DFT results

Compound & Space group & Functional & Formation enthalpy [eV atom⁻¹] \\
\hline
Cu2SnCl6 & R3 & rVV10 & -0.89 \\
AgCu & P4/nmm & r2SCAN meta-GGA & 0.08 \\
TaRu$_{2}$ & P6$_{3}$/mmc & optPBE-vdW & -0.18 \\
TiCrC$_{2}$ & R3m & r²SCAN+rVV10 & -0.40 \\
ScInGa2N4 & Cm & PET-OMat-S (machine-learned potential) & -0.39 \\
CsRbBr2 & P4/mmm & DFT (PBEsol) & -1.86 \\
Ga$_{2}$Te$_{4}$S & C2/m & SevenNet-0+D3(BJ) (machine-learned potential) & -0.15 \\
CsLuS$_{2}$ & P6$_{3}$/mmc & r²SCAN+D3(BJ)-ATM & -2.18 \\